crystal & space group & case & theory & energy relative to the unstrained cell [meV/atom] & mean in-plane stress, positive in tension [GPa] \\
\hline
ordered Sn₀.₃₇₅Si₀.₁₂₅Ge₀.₅ & #215 & (001) in-plane biaxial strain of +1.2% & MACE-MPA-0 (machine-learned potential) & 1.445 & 0.707 \\